Q: What does rev-vdW-DF2//r²SCAN+rVV10 give for the reaction OH(surface) + 1/2 F2(g) → F(surface) + 1/2 O2(g) + 1/2 H2(g) on rearranged form of hydroxylated tetragonal SrTiO3(001), SrO-ended, with OH that bridge two Sr and lattice OH, after replacing 0.8 OH per nm² by F (1.21 nm² cell) (remark: not checked against measurements)?
A: The mean ΔE_rxn from zero up to this coverage is -1.04 eV.

Q: What does HSE06//r²SCAN+rVV10 give for the reaction N(surface) + 3 HF(g) → 3 F(surface) + NH3(g) on GaN(0001) slab with F at three per four uppermost Ga atoms, after 1.0 N per nm² were each swapped for 3 F (lateral cell area of 1.05 nm²) (remark: not checked against measurements; a rebuilt layer, which a real surface needn't reach; the polar slab has an unscreened field)?
A: The mean ΔE_rxn from zero up to this coverage is -2.37 eV.

Q: What does rev-vdW-DF2//r²SCAN+rVV10 give for the reaction H2O(g) → O(surface) + H2(g) on initially bare 4H-SiC(11-20) after adsorption of 29.8 O per nm² (lateral cell area of 1.07 nm²) (remark: r2SCAN+rVV10 missed its lab check on metals; a rebuilt layer, which a real surface needn't reach)?
A: The mean ΔE_rxn from zero up to this coverage is -0.96 eV.

Task: estimate the HSE06//r²SCAN+rVV10 result for the reaction O(surface) + 1/2 S2(g) → S(surface) + 1/2 O2(g) on initially bare MgO(100) after substitution of 11.4 O/nm² by S (lateral cell area of 1.41 nm²) (remark: not checked against measurements; a rebuilt layer, which a real surface needn't reach; the slab may be too thin).
Answer: mean ΔE_rxn from zero up to this coverage 2.31 eV